DFT results

- Sc-Fe-Co compound ScFeCo (Imma, #74): r2SCAN meta-GGA V/N 14.3 Å³ per atom
- K2GeSi (P23, #195): r2SCAN meta-GGA V/N 31.9 Å³ per atom
- magnesium aluminum niobium oxide Mg2AlNbO6 (R3, #146): r2SCAN meta-GGA bulk modulus 174 GPa
- Zn4CO (Pm, #6): r2SCAN meta-GGA V/N 13.0 Å³ per atom
- TlAuS2 (P4/mbm): HSE06 hybrid DFT calculated band gap 0.59 eV
- Sr4PbTe4Se (R3m), light: 520, lifetime: 1, gap: HSE06, bands: semilocal: AMSET (on r2SCAN's bands) electron mobility (μe) of the cell's absorber 21.3 cm²/(V s), hole mobility μp in the solar cell 7.0 cm²/(V s)
- sodium europium niobium oxide NaEuNb2O6 (Fm-3m, #225): r2SCAN meta-GGA bulk modulus 199 GPa
- calcium yttrium titanium oxide CaYTi2O6 (P21, #4): r2SCAN+U formation energy per atom -3.53 eV/atom
- LaV3O6 (P21/c): HSE06 hybrid DFT mass density 5.61 g/cm^3
- barium iron chromium oxide Ba2FeCrO5 (Ima2, #46): r2SCAN+U mass density 5.47 g/cm^3, energy above the lowest-energy combination of other phases -17 meV per atom
- lanthanum molybdenum oxide La2MoO6 (I-42m, #121): r2SCAN meta-GGA magnetization M 0.00 Bohr magnetons per atom
- Mo-Fe-Ga compound MoFe2Ga4 (I4/mmm, #139), (100) face: r2SCAN meta-GGA E_vac − EF 3.52 eV
- tin molybdenum oxide Sn2MoO4 (P21/c, #14): r2SCAN+rVV10 formation energy per atom -1.72 eV/atom
- monoclinic CaC2-II: the RPA on formation and cohesion (on r2SCAN's orbitals) formation energy in the random phase approximation -0.23 eV/atom, atomisation energy per atom within the random phase approximation (RPA) 5.49 eV/atom; vs expt.: CaC2 (I4/mmm): formation enthalpy = -62.7 kJ/mol (298 K)
- PON (P1, #1): DD-r2SCANH DD-r²SCANH direct–fundamental gap difference Eg,dir − Eg 0.07 eV
- Y-Co-Cu compound YCo2Cu (R-3m, #166): r2SCAN meta-GGA magnetization M 0.58 Bohr magnetons per atom
- sodium cadmium phosphide NaCdP (P4/nmm, #129), (001) face: r2SCAN meta-GGA specific surface energy 0.31 J m⁻²
- GaAuSiO5 (Aem2, #39): r2SCAN meta-GGA V/N 15.1 Å³ per atom
- inverse spinel Co2CuO4 (Imma, #74): r2SCAN+U shear modulus G 76 GPa, Young's modulus 203 GPa
- AlGe3N5 (Cm, #8): r2SCAN meta-GGA mass density 4.86 g/cm^3, energy above the lowest-energy combination of other phases 52 meV per atom, E_coh 4.79 eV/atom
- LaCo2AlO5 (P-1): r2SCAN+U V/N 10.6 Å³ per atom
- CsAgF3 (I4/mcm): r2SCAN meta-GGA magnetization M 0.00 Bohr magnetons per atom
- platinum germanide Pt3Ge2 (Cmcm, #63), (110) face: r2SCAN meta-GGA E_vac − EF 4.80 eV
- Ba3Sn3Bi4 (Cm): r2SCAN meta-GGA magnetization M 0.00 Bohr magnetons per atom
- Zn2NiMnHfGe4 (P3m1, #156): r2SCAN meta-GGA formation energy per atom -0.27 eV/atom
- TiAg4 (I4/m), (231) surface: r2SCAN meta-GGA E_vac − EF 4.25 eV
- nickel scandium niobium oxide Ni2ScNbO6 (P4/nmm, #129): r2SCAN+U calculated smallest direct band-gap energy Eg,dir 1.86 eV
- SrCaPd2O5 (P21212): r2SCAN meta-GGA mass density 5.41 g/cm^3, E_coh 4.64 eV/atom
- iron beryllium silicide FeBeSi (P63/mmc, #194): r2SCAN meta-GGA magnetization M 0.40 Bohr magnetons per atom
- Cs2Pd3Se4 (Fmmm): HSEsol formation energy per atom -0.93 eV/atom
- CsBa2Be2BC6O18 (I-42d, #122): HSE06 hybrid DFT calculated band gap 6.73 eV
- copper chromium sulfide CuCr3S5 (Pna21, #33): r2SCAN meta-GGA shear modulus G 48 GPa, Young's modulus 123 GPa